Calculated properties

compound; space group; system; functional; remark; result
clean wurtzite ZnO(10-10) surface; -; reaction Zn* + 2 HCl(g) + en(g) → Zn vacancy holding 2 H + ZnCl2(en)(g) (en = ethylenediamine) at a top Zn atom (originally bonded to 3 O), surface area of 1.34 nm² per cell; RPBE//r²SCAN+rVV10; not checked against measurements; ΔE_overall per atom removed -2.70 eV
amorphous Ga2O3 (a-Ga2O3); -; "H atom (of a hydroxyl; nearest O at 0.979 and 1.99 Å; its O has Ga at 1.96 Å (which has 4 O), Ga at 2.15 Å (6 O), Ga at 2.25 Å (5 O)) at interstitial H (charge +1; as a hydroxyl; nearest metals Ga at 2.5 Å, Ga at 2.7 Å, Ga at 2.8 Å, Ga at 2.8 Å and Ga at 2.8 Å)"; HSE06 on r²SCAN geometries; "such values missed their lab check, which had only other elements; a learned potential made the glass"; "²H NMR quadrupolar coupling parameter C_Q 0.255 MHz; electric field gradient asymmetry parameter 0.03"
clean NiAl(110); -; "I atom (bonded to 2 Ni of the surface; one of 2 alike) of intact adsorbed SiH2I2, coverage 1.08 × 10¹⁴ cm⁻²"; RPBE ΔSCF on r²SCAN+rVV10 geometries; "its lab check passed, but had no case like this; partly dissociated, with a bond stretched by over 18%"; I 3d5/2 core-level binding energy (CLBE, Fermi-level reference, aligned to one measured peak) 620.06 eV
surface reaction Al(C2H5)3Cl_ads → Al(C2H5)2Cl_ads + C2H5_ads at the Al-terminated (001) surface of θ-CuAl2; -; -; optB88-vdW//rev-vdW-DF2; this method puts whole depositions too far uphill; surface reaction energy ΔE, each adsorbate in its own cell -0.51 eV
Te:Hf0.5Zr0.5O2 in the non-polar Pbcn phase, 12.5% Te on cation sites; -; unstressed, disorder represented by a single Hf14Zr14Te4O64 quasirandom cell; HSE06 on r²SCAN+rVV10 geometries; not checked against measurements; energy referenced to the polar Pca21 structure 30.3 meV per formula unit
otherwise clean Si(001)-2×1, with one C atom in the nearest like top site that isn't bonded to the site; -; reaction H* + H* → H2(g) (recombinative desorption) at the two atoms of one dimer (Si-H and Si-H), 2.36 nm² cell; HSE06-D3(BJ)//r²SCAN+rVV10; not checked against measurements; "energy of reaction to the separated products 2.07 eV; reaction energy ΔE before by-product desorption, products adsorbed 1.98 eV; desorption energy of the volatile product 0.09 eV"
gas-phase dissociative ionization e⁻ + ZrCpMe2 → ZrMe2⁺ + Cp + 2 e⁻; -; -; PBE0-D3(BJ)//ωB97X-D3(BJ); not checked against measurements; thermodynamic energy threshold E_thr at 0 K 10.63 eV
tetragonal Hg2Mg; I4/mmm; r²SCAN geometry; r²SCAN; -; "ballistic conductance per unit area across the (001) plane 0.480 ×10¹⁵ S/m²; ballistic conductance per unit area across the (100) plane 0.601 ×10¹⁵ S/m²; ballistic conductance per unit area across the (110) plane 0.615 ×10¹⁵ S/m²; ballistic conductance per unit area across the (101) plane 0.592 ×10¹⁵ S/m²; ballistic conductance per unit area across the (111) plane 0.614 ×10¹⁵ S/m²"
C-type yttrium sesquioxide; -; substitutional antimony on the yttrium site (SbY), charge 0, on the Y site with 6 O at 2.28 Å, atom: O with 3 Y at 2.17 to 2.26 Å and 1 Sb at 2.52 Å, 2.5 Å from the defect; PBEsol ΔSCF on r²SCAN geometries; such values missed their lab check; O 1s core-level binding energy shift from the defect-free crystal -0.36 eV
amorphous In-Zn mixed oxide with a molar In-to-Zn ratio of 1:3; -; O atom (neighbours Zn at 1.88 Å (which has 4 O), Zn at 1.98 Å (4 O), Zn at 2.05 Å (4 O), In at 2.28 Å (6 O)), defect-free quenched configuration #3, spectral broadening 1 eV, measured ZnO peak used as the energy calibration standard; r²SCAN with half a core hole; "such values missed their lab check; a learned potential made the glass"; "rising-edge energy at 0.25 Mb in the O K-edge absorption spectrum 531.57 eV; normalized first moment of the O K-edge XAS spectrum over 528–548 eV 538.80 eV; location of the 1st of 4 maxima in the O K-edge absorption cross-section 534.6 eV; position of the 2nd of 4 oxygen K-edge absorption peaks 537.9 eV; O K-edge photoabsorption peak location (no. 3 of 4) 543.8 eV; O K-edge XAS peak position (4th of 4 peaks) 546.2 eV"
α-cristobalite SiO2(101) with 4.9 single silanols per nm²; -; band of the umbrella of CH3 bonded to C (2 modes per cell) at the reacting site after the step O-H* + Hf(MeCp)2Me(OMe) → O-Hf(MeCp)2(OMe)* + CH4, 1.6 nm² cell; GGA-PBEsol; "not checked against measurements; the product may have lower forms"; per-cell infrared absorption intensity for light polarized normal to the surface 0.8 km/mol
Ta in place of one Si atom 1.4 Å below the Si-terminated NiSi2(111) surface; -; -; rev-vdW-DF2; this method missed its lab check on pure metals; "formation energy of substitutional Ta on the Si site (referenced to the elemental solids) 1.02 eV; segregation energy ΔE_seg referenced to a like site 4.6 Å beneath the surface (negative values favour this site) 0.25 eV"
electron-impact fragmentation of CrO2H2 gas into a rearranged Cr(O)H2⁺ cation and the atomic anion O⁻; -; -; r²SCAN-D4//ωB97X-D3(BJ); "not checked against measurements; the double hybrid and the other functionals disagree"; thermodynamic energy threshold E_thr at 0 K 12.31 eV
gas-phase dissociation SnCl2(PMe3)⁺ → SnCl2⁺ + PMe3; -; -; ωB97M-V//ωB97X-D3(BJ); not checked against measurements; reaction energy for dissociation at 0 K 3.08 eV
InGaZnO4; P2/m; vacancy of In, Ga and Zn ordered in rows, charge -1, spin 1, on the In site with 6 O at a mean 2.19 Å, about C2h symmetry, nucleus: In with 6 O at 2.09 to 2.26 Å, 2.23 Å from the atom with the most spin, mean of 4 alike; HSE06; "this charge is never the stable one; the isotropic part lacks core polarization"; "¹¹⁵In isotropic hyperfine constant -39.5 MHz; ¹¹⁵In dipolar hyperfine coupling T (A∥ = A_iso + 2T) -1.08 MHz"
monoclinic HfO2 (P21/c) alloyed with Si at 6.25% of the metal sites; -; lattice-matched to the polar phase's (111) plane under -3% biaxial strain, own minimum-energy orientation, cation disorder from a single Hf30Si2O64 SQS; r²SCAN; "not checked against measurements; the monoclinic phase is strongly distorted"; "pseudocubic short-axis length 4.994 angstrom; intermediate pseudocubic lattice parameter 5.125 angstrom; maximum pseudocubic lattice parameter 5.343 angstrom"
Si-terminated MoSi2(10-11) slab (hexagonal bulk structure) with MoF3 adsorbed; -; -; optB88-vdW//rev-vdW-DF2; "the same calculation in rev-vdW-DF2 missed its lab check; the surface itself rearranges; a bond is so stretched that an adsorbate may be little more than its pieces; some starts fell apart, so it may be short-lived"; "chemisorption or physisorption energy (negative if bound) -3.88 eV; formation energy, ΔE_form, using solid Mo, HF gas and H2 gas as references -2.71 eV"
InP (F-43m) at a substitutional Si doping level of 7.3×10²⁰ cm⁻³ (P-site dopant fraction x = 3.7%); -; periodic impurity array (q = 0), undoped r2SCAN+rVV10 latt. params., w/o SOC; r²SCAN; not checked against measurements; "ΔEV on doping (host-core aligned) 0.194 eV; retained spectral weight at the valence band maximum (VBM) 81 %; Si character at the top of the valence band 8.7 %; conduction-band shift ΔEc relative to the undoped crystal, aligned at the host cores 0.084 eV; spectral weight retained by the conduction band edge 96 %; Si contribution to the conduction band minimum 0.7 %"
orthorhombic RuSb; Pnma; -; TASK; not checked against measurements; "ballistic conductance per unit area across the (001) plane 0.558 ×10¹⁵ S/m²; ballistic conductance per unit area across the (100) plane 0.531 ×10¹⁵ S/m²; ballistic conductance per unit area across the (010) plane 0.698 ×10¹⁵ S/m²; ballistic conductance per unit area across the (110) plane 0.682 ×10¹⁵ S/m²; ballistic conductance per unit area across the (101) plane 0.513 ×10¹⁵ S/m²; ballistic conductance per unit area across the (011) plane 0.705 ×10¹⁵ S/m²"
reaction RhCp(CO)2(g) + SiHCl3(g) + 3/2 H2(g) → RhSi(s) + CpH(g) + 2 CO(g) + 3 HCl(g); -; -; r²SCAN+rVV10//rev-vdW-DF2; this method missed its lab check, putting depositions too far uphill; "electronic energy of reaction 2.12 eV; Gibbs reaction energy at 200 °C, all gases at 1 bar each 0.37 eV; Gibbs reaction energy at 300 °C, all gases at 1 bar each 0.02 eV; Gibbs reaction energy at 400 °C, all gases at 1 bar each -0.33 eV"
gaseous Mo(NH3); -; name: amminemolybdenum; binary-encounter-Bethe (BEB) theory on Hartree-Fock orbitals with an ωB97M-V threshold; "not checked against measurements; Hartree-Fock's electronic state may differ from DFT's; a ground state's spin is unsure"; "maximum total ionisation cross section by electron impact 10.4 Å²; E(σ_max) for electron-impact ionization 58 eV"
N on C's site with added H near the interface of SiO2 on 4H-SiC(11-20); -; 2.4 Å deep in the 4H-SiC, measured from interface 1; r²SCAN; "one site in one model; one charge is only metastable; the passivant doesn't stay bonded at the defect; its depth differs with its charge; the same calculation in HSE06 missed its lab check"; thermodynamic transition level ε(+2/0) relative to the 4H-SiC valence band maximum -0.07 eV
amorphous Al2O3 surface bearing 7.2 OH groups per nm²; -; "MoO2Cl2 adsorbed on a full inhibitor layer of butyltrihydroxysilane (bound by Si(nBu)(OH)3 + OH* → SiC4H11O3* + H2O; 3.6 per nm²), less one molecule per cell,, A = 1.11 nm² per cell"; transition-state theory on optB88-vdW//r²SCAN+rVV10; "not checked against measurements; one patch of a glass that a learned potential made; the reference layer relaxed to a lower form; the slab has a lower form; with estimated vibrations"; "activation energy for molecular desorption from the Arrhenius equation at 400 °C 0.94 eV; base-10 logarithm of the rate constant for desorption of the intact molecule in s⁻¹ at 250 °C 8.2; base-10 logarithm of the rate constant for desorption of the intact molecule in s⁻¹ at 400 °C 10.3; base-10 logarithm of the rate constant for desorption of the intact molecule in s⁻¹ at 550 °C 11.5"
unsupported (111) nanosheet comprising 5 cationic layers of c-ZrO2 (Fm-3m); -; 2 H2O adsorbed on each surface per 45 Å² cell; one-shot HSE06 on r²SCAN+rVV10 orbitals and geometries; not checked against measurements; energy of the parent bulk crystal relative to the bulk monoclinic (P21/c) phase 174.4 meV per cation
added Al atom in a-Ti47N33O20; -; largest-void insertion with ionic relaxation, mean of the per-site values; r²SCAN; a learned potential made the glass; "net atomic charge of Al at its resting site from Bader analysis 2.30 e; V_Bader(Al) at the energy minimum 4.6 Å3; local magnetic moment of Al in the relaxed position 0.0 μ_B; distance from Al to its nearest neighbor at rest 1.82 angstrom"
the gas-phase dissociative electron attachment e⁻ + TaOF → TaO⁻ + F; -; -; r²SCAN-D4//ωB97X-D3(BJ); not checked against measurements; thermodynamic energy threshold E_thr at 0 K 5.28 eV
step in which adsorbed RuF5 and adsorbed AlH2 react to give adsorbed RuF4 and adsorbed AlH2F on Al-terminated RuAl(100); -; -; r²SCAN+rVV10//rev-vdW-DF2; this method puts whole depositions too far uphill; surface reaction energy ΔE, each adsorbate in its own cell -2.38 eV
the reaction SiBrI2* → SiBrI* + I* on Si-terminated TaSi2(10-12); -; -; optB88-vdW//rev-vdW-DF2; the same calculation in rev-vdW-DF2 missed its lab check; forward barrier Ea,fwd, referenced to the adsorbed reactant 0.08 eV
cubic Si (elemental silicon); Fd-3m; (111) cleavage through a layer of interstitial H, 15.61 H atoms/nm² (2 per primitive in-plane cell), charge-neutral supercell, cleaved between atomic layers 2.36 Å apart; r²SCAN; the guests by themselves already part the crystal; "rigid decohesion energy at an opening of 2.2 Å 0.003 J m⁻²; energy per unit area to pull the two halves far apart without relaxation 0.005 J m⁻²"
fifth transition state in the aqueous oxidation of the Si-Si bond of SiF3-SiH3 (a cluster model of silicon) by HO2⁻; -; "3 further explicit waters, etchant at 1 mol/L, multistep oxidation; at this point: Si-O forms, Si-Si breaks, O-O breaks and H transfer"; B3LYP-D4/C-PCM; -; "Si–Si distance to the leaving group 2.457 angstrom; magnitude of the imaginary vibrational frequency 419 1/cm"
gaseous Ir(CO); -; name: carbonyliridium; B2GP-PLYP-D3(BJ)//ωB97X-D3(BJ); not checked against measurements; "VIE 8.80 eV; adiabatic ionization energy 8.76 eV"
gaseous CBr3⁻; -; singlet, anion of: tribromomethyl radical; ωB97X-D3(BJ); -; "Hirshfeld charge q(C) -0.24 e; Hirshfeld charge per Br atom -0.25 e"